Task: estimate the PET-OMAD-S (machine-learned potential) result for an isolated sheet of ordered In₀.₇₅Ga₀.₂₅Te₀.₅Se₀.₅ (uniaxial strain of -2% in the sheet plane, transverse to the shortest primitive vector).
Answer: energy relative to the unstrained cell 1.889 meV/atom and uniaxial stress, positive in tension -0.840 N/m

Task: estimate the DFT (PBEsol) result for NiFe (Pm-3m).
Answer: mean distance to the nearest neighbour 2.439 Å, lattice constant a 2.816 Å and mean distance from the Fe site to its 8 nearest neighbours 2.439 Å

Q: What does r2SCAN meta-GGA give for hexagonal O6 Sc3 Ti1 (#189)?
A: The theoretical band gap is 0.00 eV.

Task: estimate the MACE-MPA-0 (machine-learned potential) result for rhombohedral Al2 In5 Sb7 (#160).
Answer: lowest optical phonon at the zone centre (negative if imaginary) 20.06 cm⁻¹

Task: estimate the PET-MAD-S 1.6 (machine-learned potential) result for ScIn3N4 (P3m1).
Answer: energy of formation -0.57 eV/atom

Q: What does DFT (PBEsol) give for orthorhombic Fe1 Ge2 (#69) (+2% (001) biaxial strain, out-of-plane dimension fixed)?
A: The density of states within about 0.4 eV of the Fermi level is 0.461 states/eV per atom, the largest spin moment on one atom is 1.383 μB and the mean in-plane stress, positive in tension is 6.440 GPa.
When unstrained Fe1 Ge2 (I4/mcm) is measured, the ordered moment is 1 μB (for Fe, 4.2 K, approximate).

Task: estimate the r2SCAN meta-GGA result for ThCo2Ge2 (P4/nmm) (spins ferromagnetic) (remark: doubtful).
Answer: largest spin moment on one atom 0.853 μB

Q: What does DFT (PBEsol) give for hexagonal Al1 O6 Sc1 Y2 (#187)?
A: The elastic constant C13 is 126.5 GPa, the elastic constant C33 is 253.3 GPa, the elastic constant C44 is 99.66 GPa, the Poisson's ratio (Hill average) is 0.305, the longitudinal speed of sound in a polycrystal is 7.723 km/s and the transverse speed of sound in a polycrystal is 4.090 km/s.